{"compound": "β-Ga2O3", "system": "substitutional As impurity at the O site, threefold (two tetrahedral Ga neighbors) O site, charge +1, no free-carrier scattering, 1e20 defects/cm³, averaged over directions", "method": "r2SCAN + T-matrix and Boltzmann transport", "remark": "this method missed its lab check on dopants that give free carriers; the defect's scattering is probably a little low", "lattice thermal conductivity at 300 K (free paths limited by boundaries to 20 nm) [W/(m K)]": 4.97, "lattice thermal conductivity at 300 K (free paths limited by boundaries to 100 nm) [W/(m K)]": 7.54, "lattice thermal conductivity at 300 K (free paths limited by boundaries to 1000 nm) [W/(m K)]": 11.2}
{"compound": "surface reaction CH2NC(CH3)NCH_ads → CHNC(CH3)NCH_ads + H_ads on CoAl(110), Al/Co termination", "method": "RPBE//rev-vdW-DF2", "activation barrier from the adsorbed reactant [eV]": 0.36}
{"compound": "cubic SrTiO3", "system": "substitutional C impurity at the Sr site", "method": "DD-RSH-CAM", "remark": "a further charge may be stable", "highest stable charge [e]": 2, "lowest stable charge [e]": 0.00}
{"compound": "HfPdGa", "space_group": "P-62c", "system": "r2SCAN structure", "method": "PBEsol + Boltzmann transport with a constant mean free path", "remark": "the same calculation in r2SCAN missed its lab check; so anisotropic that a polycrystal's value can lie far from the mean", "ordinary weak-field Hall coefficient at 295 K (negative if electron-like) (field along a) [×10⁻¹⁰ m³/C]": -5.60, "ordinary weak-field Hall coefficient at 295 K (negative if electron-like) (field along c) [×10⁻¹⁰ m³/C]": -16.7, "ordinary weak-field Hall coefficient at 295 K (negative if electron-like) (averaged over directions) [×10⁻¹⁰ m³/C]": -9.28}
{"compound": "formation of Me-amd* and O* from CH3NC(CH3)(O)NCH3* on the (0001) surface of ruthenium", "system": "Me-amd: N,N'-dimethylacetamidinate", "method": "r2SCAN+rVV10//rev-vdW-DF2", "remark": "not checked against measurements", "reaction energy (each species adsorbed separately) [eV]": -1.32}
{"compound": "an isolated pair of neutral Mo and Ir atoms", "system": "lowest electronic state found, spin-unrestricted", "method": "scalar-relativistic r2SCAN", "net number of unpaired spins (1 Å apart)": 3, "net number of unpaired spins (1.1 Å apart)": 3, "net number of unpaired spins (1.2 Å apart)": 3, "net number of unpaired spins (1.3 Å apart)": 3, "net number of unpaired spins (1.4 Å apart)": 3, "net number of unpaired spins (1.5 Å apart)": 3}
{"compound": "bare Ta(110)", "system": "C atom (in CO; bonded to O, and to 3 Ta of the surface) of the adsorbed product of the step Ru(dmbd)(CO)3 → Ru(dmbd)(CO)2* + CO* (dmbd = 2,3-dimethylbutadiene), coverage 0.81 per nm²", "method": "r2SCAN ΔSCF on r2SCAN+rVV10 geometries", "remark": "its lab check passed, but had no case like this; the product may have lower forms", "core-level C 1s binding energy (from the Fermi level, calibrated to one measured line) [eV]": 284.12}
{"compound": "4H-SiC", "system": "H in an interstitial position, with the pure elements as reservoirs", "method": "rev-vdW-DF2 with HSE06 band edges", "remark": "a lower state may be missing; not checked against measurements", "formation energy with Fermi level in mid gap [eV]": 2.22, "most stable charge with Fermi level in mid gap [e]": 1}
{"compound": "gaseous Ta(NtBu)F3", "system": "name: (tert-butylimido)trifluorotantalum", "method": "binary-encounter-Bethe (BEB) theory on Hartree-Fock orbitals with an ωB97M-V threshold", "remark": "not checked against measurements; Hartree-Fock's electronic state may differ from DFT's", "electron-impact ionization rate coefficient (Maxwellian electrons, kT = 2 eV) [m³/s]": 2.9e-16, "electron-impact ionization rate coefficient (Maxwellian electrons, kT = 3 eV) [m³/s]": 2.5e-15, "electron-impact ionization rate coefficient (Maxwellian electrons, kT = 5 eV) [m³/s]": 1.8e-14, "electron-impact ionization rate coefficient (Maxwellian electrons, kT = 10 eV) [m³/s]": 1e-13}
{"compound": "hydrolysis of the Ge–Si bond in the SiGe cluster model Ge(OH)2F-SiH3 by H2O in aqueous solution", "system": "3 further explicit waters, in pure water, associative path", "method": "ωB97M-V/C-PCM//B3LYP-D4", "remark": "this method missed its lab check; in ωB97M-V/SMD it lies below a neighboring minimum, so is no barrier from that side", "Gibbs energy of the second transition state relative to the separated reactants (Ge-Si breaks, 25 °C) [kJ/mol]": 186.9}
{"compound": "sandwich of m-phase HfO2(010) between tungsten (110) slabs (oxygen content raised by 5.6 atoms per nm²)", "system": "Hf atom (bonded to 6 O at 1.99 to 2.11 Å; 2.9 Å into the monoclinic HfO2(010) from the electrode's outer plane) in a stack", "method": "DFT-r2SCAN", "remark": "one small model of the interface", "Bader charge of Hf (ground state) [e]": 2.69, "gain of electrons on the atom with a core hole (in the bands within about 1 eV of the Fermi level)": 0.43}
{"compound": "the gas-phase reaction GaCl2(NHiPr) → GaHCl2 + HN=CMe2", "method": "ωB97M-V//PBE0-D3(BJ)", "remark": "not checked against measurements", "reaction enthalpy at 298 K [kJ/mol]": 112.2, "Gibbs energy of reaction at 298 K and 1 bar [kJ/mol]": 61, "Gibbs energy of reaction at 500 K and 1 bar [kJ/mol]": 24, "Gibbs energy of reaction at 700 K and 1 bar [kJ/mol]": -13}
{"compound": "clean hexagonal La2O3(0001)", "system": "Hf atom (in Cl3Hf; bonded to 3 Cl, and to 2 O of the surface) of the adsorbed product of the step HfCl4 → HfCl3* + Cl*, coverage 0.83 per nm²", "method": "r2SCAN ΔSCF on r2SCAN+rVV10 geometries", "remark": "its lab check passed, but had no case like this; its calibration, in a metal, may not carry over; the product may have lower forms; a little less sure, as it converged slowly; less sure for a transition metal in a compound", "core-level Hf 4f7/2 binding energy (from the vacuum level of the adsorbate-free surface, calibrated to one measured line) [eV]": 20.80}
{"compound": "reaction Cu(dmap)2* → Cu(CH3N(CH3)CH2CH(CH2)O)(dmap)* + H* on Al-terminated θ-CuAl2(001) precovered with 15.9 Al per nm²", "system": "1.83 nm² cell, dmap: 1-dimethylamino-2-propoxide", "method": "harmonic transition-state theory on RPBE//rev-vdW-DF2", "remark": "an adsorbed state may be short-lived; the surface itself rearranges; only an estimate, as no saddle converged; may be too fast, as any rise to the separated fragments isn't counted", "log10 of the forward rate constant in s⁻¹ (200 °C)": -14.5, "log10 of the forward rate constant in s⁻¹ (300 °C)": -10.1, "log10 of the forward rate constant in s⁻¹ (400 °C)": -6.9}
{"compound": "(11-20)-plane 180° domain wall of wz-Al0.917Gd0.083N", "system": "the armchair inversion boundary, one random arrangement of 240 sites", "method": "r2SCAN+rVV10", "remark": "not checked against measurements", "wall energy [mJ/m²]": 247, "mean barrier for the wall to move one step, held flat [mJ/m²]": 277}
{"compound": "Ir", "space_group": "Fm-3m", "system": "free-standing [100] NW (diameter 1 nm), 21 atoms per repeat", "method": "PBEsol on rescaled r2SCAN geometries", "density of states at the Fermi level [states/(eV atom)]": 0.827}